First-principles data

| crystal | symmetry | system | method | remark | result |
|---|---|---|---|---|---|
| polar orthorhombic Hf0.5Zr0.5O2 (space group Pca2_1) with 3.12% of the cations replaced by Ga and 3.12% by Ta | - | stress-free, one quasi-random Hf15Zr15GaTaO64 cell, uniform polarization reversal with the polar and spacer layers swapping roles | r²SCAN+rVV10 | - | average anion displacement during polarization switching, measured against the cations 0.549 Å; mean effective charge of an anion over its switching displacement -1.96 e |
| a-InGaZnO4 at a low density of 5.24 g/cm³ | - | O atom (neighbours Ga at 1.86 Å (which has 4 O), Ga at 1.87 Å (4 O), In at 2.23 Å (5 O)), defect-free, quenched sample 3, 1 eV broadening, energy scale calibrated to ZnO's measured peak | LAK with a full core hole on r²SCAN geometries | not checked against measurements; a learned potential made the glass | oxygen K-edge photoabsorption cross section at peak 1 of 2 1.11 Mb; X-ray absorption cross-section σ at the 2nd of 2 O K-edge peaks 1.20 Mb |
| gas-phase dissociative ionization e⁻ + ZrCp2Cl2 → ZrCp2Cl⁺ + Cl + 2 e⁻ | - | - | r²SCAN-D4//ωB97X-D3(BJ) | not checked against measurements | thermodynamic threshold (T = 0 K) 10.52 eV |
| In-Ga-Zn oxide (amorphous, 2:3:1 metal atomic ratio) | - | O atom (bonded to 2 In, 1 Ga and 1 Zn; 3.51 Å from the defect) at interstitial H (charge +1; as a hydroxyl; nearest metals Ga at 2.6 Å, Zn at 2.6 Å, Ga at 2.6 Å, Ga at 2.9 Å and Ga at 3.3 Å) | r2SCAN meta-GGA | not checked against measurements; a learned potential made the glass; without the cell's charged background, about 0.2 eV higher per unit of positive charge; with the core hole its sign may differ | O 1s binding energy shift without final-state effects, relative to the O average in the defect-free film 0.16 eV; initial-state O 1s core-level binding energy shift relative to the same atom in the defect-free structure 0.12 eV |
| amorphous Al2O3 with 7.2 OH per nm² | - | surface Al atom (bonded to 5 O, and to O of the adsorbate; 2.0 Å below the adsorbate-free surface's top heavy atom) beside intact adsorbed SiMe3(OH), coverage 0.90 per nm² | HSE06 ΔSCF on r²SCAN+rVV10 geometries | its lab check passed, but had no case like this; one small patch, and a learned potential made the glass; the surface is metastable, as it has a lower form; its calibration, in a metal, may not carry over | binding energy E_b of the aluminum 2p3/2 level with respect to the vacuum level of the surface without adsorbates (calibrated to one measured line) 79.96 eV |
| polar Pca2₁ phase of Hf0.5Zr0.5O2 with 3.12 cat.% Ca and compensating vacancies on 1.56% of O sites | - | (001) film at -1% biaxial strain, one quasi-random Zr16Hf15CaO63 cell, uniform polarization reversal with the polar and spacer layers swapping roles | r²SCAN+rVV10 | this method missed its lab check; real films switch at far lower fields | intrinsic E_c from the steepest slope of the path (forward) 10.6 MV/cm; intrinsic coercive field from max. dE/dP along the path, backward switching 9.9 MV/cm |
| organosilica glass (SiCOH) with equimolar CH3 and Si (model composition Si22C22O33H66) | - | reaction Si-CH3 + H2O → Si-OH + CH4 of one molecule with one Si-CH3 bond, at one 1.84 Å bond picked as typical, with the attacked Si bonded to 3 O and 1 C, and the leaving C to 3 H and 1 Si at angles of 109°, 111° and 113° to the bond | r²SCAN+rVV10 | not checked against measurements; the glass is a bond-switching model | insertion energy of the intact molecule from the gas phase to a site beside the bond in the empty glass -0.14 eV |
| wurtzite gallium mononitride | P63mc | Sb substitutional on N, charge +1, spin 1/2, about C1 symmetry | r²SCAN on HSE06 geometries | - | total gallium spin population 0.16 electrons; total nitrogen spin population 0.47 electrons; total antimony spin population 0.37 electrons |
| clean platinum (111) surface | - | reaction Ru(tmm)(CO)3 → C7H5O3Ru* + H* (by C-H scission; Ru(tmm)(CO)3 = tricarbonyl(trimethylenemethane)ruthenium) at a full inhibitor layer of trimethoxy(propyl)silane (bound by Si(nPr)(OMe)3 → SiC6H15O3* + ½ H2; 1.8 per nm²), 1.67 nm² cell | r²SCAN+rVV10 | an unconfirmed saddle | Bader charge on the reacting Pt atom in the transition state 0.12 e; Bader charge on the reacting C atom in the transition state -0.15 e; Bader charge on the reacting H atom in the transition state 0.07 e |
| P4mm PbTiO3(001) slab between two SrO-terminated SrRuO3(001) electrodes held at the same potential | - | 17 cation planes thick, ending in TiO2, cubic perovskite SrRuO3 strained to fit the film, abrupt single-domain model, with Zr in place of all the outermost cations at its top interface, polarized toward the top interface | r²SCAN+rVV10 | not checked against measurements; sensitive to spin; a band edge is near the Fermi level in r2SCAN+rVV10, so carriers may spill into the film | normal component of the electric field within the film (negative if directed against the polarisation) -4.6 MV/cm |
| amorphous Cu80Al20 (a-Cu80Al20) | - | melt-quenched, atoms at rest | PBEsol + Kubo-Greenwood | the same calculation in r2SCAN missed its lab check on glasses; one sample is partly crystalline; a learned potential made the glass | residual (temperature-independent) part of the resistivity 36.9 μΩ·cm |
| a regular Zn-O bond near the interface of amorphous Al2O3 on amorphous InGaZn4O7 | - | 0.1 Å into the amorphous InGaZn4O7 from interface 2, total charge 0, reaction: Zn-O + H2O → Zn-OH + H-O | HSE06 hybrid DFT | one path at one site in one model; the bonds that change differ from those named; an end point may not be fully relaxed; not checked against measurements | energy change from the isolated neutral site and gaseous H2O to the initial state 0.45 eV |
| gas-phase reaction Sb(NMe2) → Sb + NMe2 | - | - | a collision-limit estimate on PBE0-D3(BJ) | not checked against measurements; a ground state's spin is unsure | upper bound on log10(k∞/s⁻¹) at 200 °C -4.2; upper bound on log10(k∞/s⁻¹) at 300 °C -0.7; upper bound on log10(k∞/s⁻¹) at 400 °C 1.7 |
| an isolated pair of neutral Mo and Cd atoms | - | lowest electronic state found, spin-unrestricted | scalar-relativistic ωB97M-V | unlike r2SCAN's | 2M_S at R = 1.4 Å 2; 2M_S at R = 1.5 Å 2; 2M_S at R = 1.8 Å 4 |
| gas-phase reaction HfCp2Me2 → HfCp2Me + Me | - | - | PBE0-D3(BJ) | not checked against measurements | bond dissociation energy at 298 K (as an enthalpy) 274.3 kJ/mol; reaction entropy ΔS_r (298 K, 1 bar) 180 J/(mol K) |
| the reaction CHCHCHCHCHC* → CHCHCCHCHC* + H* on Co(0001) | - | - | RPBE//rev-vdW-DF2 | not checked against measurements | ΔE of reaction with adsorbates at infinite separation 0.15 eV |
| HfCl4/chlorinated m-HfO2(-111) with 2.3 terminal + 6.9 bridging Cl nm⁻² | - | coverage 0.76 per nm², intact | r²SCAN+rVV10 | - | shortest interfacial Hf-Cl bond, adsorbate Hf to substrate Cl 2.82 Å; maximum adsorption-induced Hf–Cl bond length change 0.041 Å |
| reaction H2O + Sn(OH)3(OIn(OH)2(H2O)) → In(OH)3(H2O) + Sn(OH)4 in aqueous solution | - | undissociated molecules at 1 mol/L in pure water, no explicit solvent | DLPNO-CCSD(T)/CBS//B3LYP-D4 plus ωB97M-V/SMD solvation | checked against only a few measurements | Gibbs free energy change for the reaction at 25 °C 2.1 kJ/mol |
| gas-phase dissociation Mo(C4H6)(CO)2 → Mo(CO)2 + 1,3-C4H6 | - | ligand: butadiene | B2GP-PLYP-D3(BJ)//ωB97X-D3(BJ) | not checked against measurements; a ground state's spin is unsure | bond dissociation energy D_0 3.26 eV |
| O-site N in amorphous In-Zn mixed oxide ([In]:[Zn] = 5:1) | - | at an O site originally bonded to Zn at 2.04 Å, In at 2.27 Å, In at 2.32 Å, In at 2.43 Å, In at 2.53 Å | DD-PBE0 | a learned potential made the glass; not checked against measurements, and a related check on crystals missed; a single hole may be bound too weakly; one site in one model | effective electron correlation energy (U) -0.25 eV |
| regular Hf–O bond near the interface between amorphous InGaZn4O7 and amorphous HfO2 on top of it | - | 1.7 Å into the amorphous HfO2 from interface 2, total charge 0, reaction: Hf-O + H2 → Hf-H + H-O | r2SCAN meta-GGA | one path at one site in one model; not checked against measurements | energy barrier from the initial state to the transition state 0.30 eV; reverse reaction barrier 0.57 eV; energy change of the reaction (products minus reactants) -0.27 eV |
| aqueous half-reaction [Fe(C4H4O6)(H2O)4]⁺ + e⁻ ⇌ [Fe(C4H4O6)(H2O)3] + H2O | - | ligand, in any protonation state: L-tartrate | LC-ωPBE-D3(BJ)/SMD//B3LYP-D4 with no outer waters and a literature proton hydration energy | the same calculation in ωB97M-V/SMD missed its lab check; the method's mean absolute error on like measurements is 0.44 V | standard redox potential (vs. SHE) 1.17 V |
| CH2-bridged OSG (SiCOH) with CH2 at 25% of the bridging sites (modeled as Si32C16O48H32) | - | one NO molecule | PBE0-D3(BJ) on r²SCAN+rVV10 geometries | not checked against measurements; the glass is a bond-switching model; the search can miss sites where the gas takes an electron or reacts | median activation energy of permeability for 5 model cells (peak of the lowest-barrier path across the glass, gas-phase reference) 0.46 eV |
| Pt2Si (diplatinum silicide) | I4/mmm | off-center N on the Si site | RPBE + defect scattering theory | not checked against measurements; spin-orbit coupling would change it | average residual resistivity per at.% over crystal directions, dilute limit 12.1 μΩ cm per at.% |
| the gas-phase dissociation ScOCl → ScCl + O | - | - | PBE0-D3(BJ)//ωB97X-D3(BJ) | not checked against measurements; a ground state's spin is unsure | bond dissociation energy D_0 6.95 eV |
| gas-phase dissociation GaMe2(NiPr2)⁻ → GaMe2 + NiPr2⁻ | - | - | ωB97M-V//ωB97X-D3(BJ) | not checked against measurements; the ion is at best metastable | ΔE of dissociation at 0 K 2.37 eV |
| amorphous In-Ga oxide (In:Ga = 3:1) | - | O atom (neighbours Ga at 2.02 Å (which has 4 O), In at 2.16 Å (5 O), In at 2.22 Å (5 O), In at 2.26 Å (5 O); 2.65 Å from the defect) at an O vacancy (charge +1; the missing O was bonded to 4 In; nearest metals In at 2.2 Å, In at 2.3 Å, In at 2.3 Å, In at 2.4 Å and In at 3.6 Å) | LAK on r²SCAN geometries | not checked against measurements; a learned potential made the glass; it may ionize in a larger cell; this form is never the stable one in HSE06 | A_iso(¹⁷O) -63.7 MHz; smallest-magnitude principal component of the oxygen-17 hyperfine interaction -56.7 MHz; intermediate-magnitude ¹⁷O A-tensor principal component -57.0 MHz; ¹⁷O hyperfine coupling A_zz (largest-magnitude principal value) -77.5 MHz |
| TiH(ads) → Ti(ads) + H(ads) on mixed N/Ti-terminated TiN(100) | - | - | r²SCAN+rVV10//rev-vdW-DF2 | the same calculation in rev-vdW-DF2 missed its lab check | barrier height from the adsorbed reactant to the transition state 1.20 eV |
| one Cl2 molecule on free-standing graphene with a six-atom hole (one ring) whose 6 rim atoms are replaced by N | - | - | transition-state theory on HSE06-D3(BJ) on r²SCAN+rVV10 geometries | not checked against measurements; rough, by a factor of ten or more; no tunnelling | log10(rate/s⁻¹) for single-pore barrier crossing from the gas (p = 1 bar, T = 25 °C) -9.1; log10(rate/s⁻¹) for single-pore barrier crossing from the gas (p = 1 bar, T = 400 °C) -1.3 |
| CoSi2 (cobalt disilicide) | Fm-3m | glide on (111) with slip vector 1/2[1-10], between atomic planes 1.52 Å apart, under 3% tensile strain along the plane's normal, counting the work against that constant stress | LDA on r²SCAN geometries | not checked against measurements | unstable stacking-fault energy, relaxed only along the normal 1762 mJ/m² |
| one In interstitial in carbon-doped oxide (SiCOH) with a methyl-to-Si ratio of 1/3 | - | charge +1, mean over cells' lowest sites | r2SCAN meta-GGA | this method missed its lab check; the glass is a bond-switching model | first-neighbour distance of the In atom 2.61 Å |
| P occupying Al sites at the coincidence-lattice interface of RuAl(110) against Ti-terminated TiN(111) | - | one solute atom per 1.64 nm², matched at 13:21 surface cells, rotated by 11.3°, TiN strained by 1.7% and -1.2% | RPBE | the same calculation in r2SCAN missed its lab check; an idealized interface, with no sites tried inside the TiN; the conductor would break within itself first | Δ(2γ_int) per solute atom in the Rice-Wang model, solute on the RuAl fracture surface (negative = embrittling) 0.03 eV |